Q: What does RPBE give for interstitial O next to a vacancy of Lu in LuSi [Cmcm] (remark: not checked against measurements; probably only metastable against splitting into two defects)?
A: The E$_f$ − E$_f$,min for O sites, Lu-rich limit bounded by zero native defect formation energy is 4.87 eV, the E$_f$ − E$_f$,min for O sites, Si-rich limit bounded by zero native defect formation energy is 0.83 eV and the formation energy relative to the most stable O site, at the midpoint of the chemical potential range is 2.37 eV.

Task: estimate the result of a mean-field microkinetic model on rev-vdW-DF2 (worse than guessing on published processes) for thermal ALD of Cu on Cu(111) from Cu(hfac)(cod), then NH3, then H2 (doses: 10 Pa for 2 s then 100 Pa for 10 s then 100 Pa for 10 s, with 5 s purges, cod: 1,5-cyclooctadiene, hfac: hexafluoroacetylacetonate) (remark: this model missed its lab check; the precursor already loosens a ligand as it lands; the model has no sink for the precursor's carbon, so any that stays limits growth; self-limited growth, with solid C favoured).
Answer: net Cu gain per ALD cycle at a substrate temperature of 300 °C 1.4 atoms/nm²

Q: What does RPBE//r²SCAN+rVV10 give for the reaction O(surface) + 2 HCl(g) → 2 Cl(surface) + H2O(g) on Cl-substituted rutile GeO$_2$(110) (initially bare, 0.9 O/nm² replaced, 2 Cl per O) (1.07 nm² cell) (remark: not checked against measurements; sensitive to the slab's thickness)?
A: The mean differential reaction energy over the range from zero to this coverage is -0.45 eV.

Q: What does RPBE on r²SCAN geometries give for a single interstitial Si atom in a-W$_{39}$Si$_{23}$N$_{38}$ (relaxed from the largest voids, mean over sites) (remark: the same calculation in r2SCAN missed its lab check; a learned potential made the glass; the glass settled further at some sites; single hops understate the barrier to diffusion)?
A: The migration barrier of the lowest-energy single hop, relative to its starting site is 1.36 eV and the saddle-point solution energy of the lowest-barrier hop vs. bulk Si is 1.29 eV.